Formula & Space group & Case & Method & Calculated energy band gap [eV] & experimental value \\
\hline
Ba2CuO2(BO3) & C2/m & - & r²SCAN & 0.73 & - \\
LaY3O6 & Ia-3 & no spin & r2SCAN+rVV10 & 4.47 & - \\
Ni2GaAlS5 & Cm & - & r2SCAN+rVV10 & 0.47 & - \\
Li3CaTeI3 & Pm & - & HSE06 & 4.26 & - \\
orthorhombic GeS2 & - & - & DD-r2SCANH with spin-orbit coupling & 4.16 & GeS2 (phase not stated): band gap 3.4 eV \\
NaLiS & P4/nmm & - & HSE06 & 4.20 & - \\
ScIn5O4 & P-3m1 & - & r²SCAN & 0.00 & - \\
CaAl2O4 & P21/m & - & HSE06 & 6.91 & - \\
BiGaO3 & Cmcm & - & DD-r2SCANH with spin-orbit coupling & 3.44 & - \\
ScNi2Al2Si & P6/mmm & - & r²SCAN & 0.00 & - \\
Sc2GaB2 & Pmma & - & r²SCAN & 0.00 & - \\
K2SrRu2O7 & I4/mmm & - & r²SCAN & 0.61 & - \\
BiGaSe2 & R-3m & - & r2SCAN+D4 & 0.00 & - \\
Sr2O(O3) & Cmcm & - & DD-RSH-CAM with spin-orbit coupling & 6.79 & - \\
Cs2KLi2I5 & C2/m & - & HSE06 & 4.81 & - \\
CoSnF4 & I4/mcm & - & r2SCAN+U+rVV10 & 2.58 & - \\